{"formula": "polar orthorhombic (Pca21) HfO₂ with Yb on 6.25% of the cation sites and compensating vacancies on 1.56% of the O sites", "case": "zero external stress, single Hf₃₀Yb₂O₆₃ SQS cell, concerted ferroelectric switching via tetragonal geometry", "xc": "HSE06 on r²SCAN+rVV10 geometries", "remark": "not checked against measurements; the tetragonal structure is distorted", "ferroelectric switching barrier [meV per formula unit]": 60.3}
{"formula": "polar orthorhombic (Pca21) ZrO2 with Sc on 6.25% of the cation sites and compensating vacancies on 1.56% of the O sites", "case": "(001) film at +2% biaxial strain, one quasi-random Zr30Sc2O63 cell, uniform polarization reversal through the tetragonal structure", "xc": "r²SCAN+rVV10", "remark": "not checked against measurements; the tetragonal structure is no minimum here, so the path may pass by others", "ferroelectric switching barrier [meV per formula unit]": 31.3, "reaction energy of polarization switching, E_final − E_initial, without dopant rearrangement [meV per formula unit]": 4.7, "P_s = ΔP/2 along the c axis [μC/cm2]": 42.3}
{"formula": "Ga-doped wurtzite Al₀.₇₅Sc₀.₂₅N with Ga on 8.33% of cation sites", "case": "(0001) film with ε_xx = ε_yy = 0% in the film plane, one Al₃₂Sc₁₂Ga₄N₄₈ SQS supercell, all dipoles reversed together via the layered hexagonal structure", "xc": "r2SCAN", "remark": "not checked against measurements", "ferroelectric switching barrier [meV per formula unit]": 315.9, "reaction energy of polarization switching, E_final − E_initial, without dopant rearrangement [meV per formula unit]": 5.3}
{"formula": "polar orthorhombic (Pca21) HfO2 with In on 3.12% of the cation sites and Nb on 3.12% of the cation sites", "case": "stress-free, one quasi-random Hf30InNbO64 cell, uniform polarization reversal with oxygen crossing the cation planes, through Pbcm", "xc": "HSE06 on r²SCAN+rVV10 geometries", "remark": "not checked against measurements", "ferroelectric switching barrier [meV per formula unit]": 194.4}